DFT results

Calculations on Pd4InSn12 [Im-3] with r²SCAN yield a V/N of 25.1 Å^3/atom.
Calculations on PPdSi [C2/m, no. 12] with r²SCAN yield a resistivity–mean free path product along the worst axis of 136 ×10⁻¹⁶ Ω m².